At the HSE12 level, ordered Ta0.75Nb0.25CoGe [P-43m, cubic] (+1% uniaxial strain along [110], other dimensions held) shows a calculated minimum vertical band gap of 2.118 eV, an E_strained − E_unstrained of 1.743 meV per atom and an axial stress under uniaxial loading (tensile positive) of 3.719 GPa.
At the DD-r²SCANH level, ordered BaS0.5Te0.5 [R3m, rhombohedral] shows a calculated minimum vertical band gap of 4.022 eV.